First-principles data

r2SCAN predicts that tetragonal Li₃BeH₅ (space group I4/mcm) has an enthalpy of formation of -0.33 eV atom⁻¹.
r2SCAN gives orthorhombic CaPt (space group Pnma) an enthalpy of formation of -0.94 eV atom⁻¹.
r2SCAN+U predicts that orthorhombic TlCoCl₃ (space group Pnma) has an enthalpy of formation of -1.10 eV atom⁻¹.
r2SCAN predicts that orthorhombic PaUO₅ (space group Pmma) has an enthalpy of formation of -3.67 eV atom⁻¹.
r2SCAN+U predicts that monoclinic Li₂NiFeO₄ (space group C2/c) has an enthalpy of formation of -1.70 eV atom⁻¹.
r2SCAN gives tetragonal RhRuO₄ (space group I4₁md) an enthalpy of formation of -1.10 eV atom⁻¹.
r2SCAN+rVV10 predicts that K8Nb8V6O39 (space group P-3m1) has an enthalpy of formation of -2.71 eV atom⁻¹.
r2SCANh predicts that rhombohedral FeF₃ (space group R-3c) has an enthalpy of formation of -2.77 eV atom⁻¹. In the lab, it shows a formation enthalpy of -1041.8 kJ/mol (D0_12, 298 K).
r2SCAN+rVV10 gives Rb2HgTe2 (space group Ibam) an enthalpy of formation of -0.84 eV atom⁻¹.
HSE06+D3 gives triclinic PtBrCl (space group P-1) an enthalpy of formation of -0.38 eV atom⁻¹.
r2SCAN predicts that orthorhombic NaAu₂Ga₂ (space group Pmmn) (no spin) has an enthalpy of formation of -0.33 eV atom⁻¹.
HSE06 gives CaB2C2 (space group I4/mcm) an enthalpy of formation of -0.35 eV atom⁻¹.
r2SCAN gives rhombohedral Fe₈Pt (space group R-3) an enthalpy of formation of -0.12 eV atom⁻¹.
r2SCAN predicts that orthorhombic K₂Ag₂F₅ (space group Pmn2₁) has an enthalpy of formation of -1.99 eV atom⁻¹.
r2SCAN predicts that monoclinic Sb₆O₁₃ (space group Cm) (no spin) has an enthalpy of formation of -1.44 eV atom⁻¹. When Sb6O13 (Fd-3m) is measured, the formation enthalpy is -2806.8 kJ/mol, or -1.5311 eV/atom (298 K).
r2SCAN+U predicts that orthorhombic Cs₂BeVF₆ (space group Pmc2₁) has an enthalpy of formation of -3.18 eV atom⁻¹.
r2SCAN gives orthorhombic MnIrGe (space group Pnma) an enthalpy of formation of -0.41 eV atom⁻¹.
r2SCAN predicts that SrTi2O4 (space group Cmcm) has an enthalpy of formation of -3.16 eV atom⁻¹.
PBE predicts that rhombohedral Ge₃As₄O₁₂ (space group R3) has an enthalpy of formation of -1.37 eV atom⁻¹.
r2SCAN+U gives Rb2Co2O5 (space group C2/m) an enthalpy of formation of -1.15 eV atom⁻¹.
r2SCAN+U gives Rb2ScCrF6 (space group I4/mmm) an enthalpy of formation of -3.21 eV atom⁻¹.
r2SCAN predicts that tetragonal TlYCl₂F₂ (space group P4/mmm) has an enthalpy of formation of -2.93 eV atom⁻¹.
r2SCAN+rVV10 gives PbMn2ZrO6 (space group Pmc21) an enthalpy of formation of -2.39 eV atom⁻¹.
r2SCAN gives CaIrPb (space group Pnma) an enthalpy of formation of -0.39 eV atom⁻¹.
r2SCAN gives cubic K₂NaGaH₆ (space group Fm-3m) an enthalpy of formation of -0.22 eV atom⁻¹.
r2SCAN gives rhombohedral VO (space group R-3) an enthalpy of formation of -2.24 eV atom⁻¹. Measurements on VO (face-centred cubic, Fm-3m) find a formation enthalpy of -431.8 kJ/mol (298 K).
r2SCAN+rVV10 predicts that Rb2HfS3 (space group P63/mcm) has an enthalpy of formation of -1.68 eV atom⁻¹.
r2SCAN gives orthorhombic CeYB₈ (space group Cmmm) an enthalpy of formation of -0.66 eV atom⁻¹.
r2SCAN+U predicts that CsKCoO3 (space group Ama2) has an enthalpy of formation of -1.38 eV atom⁻¹.
r2SCAN predicts that tetragonal W₂NiB₂ (space group I4/mmm) has an enthalpy of formation of -0.12 eV atom⁻¹.
r2SCAN predicts that K2TaO3(OH) (space group Cm) has an enthalpy of formation of -2.36 eV atom⁻¹.
r2SCAN gives monoclinic KYP₂S₆ (space group P2₁) an enthalpy of formation of -1.14 eV atom⁻¹.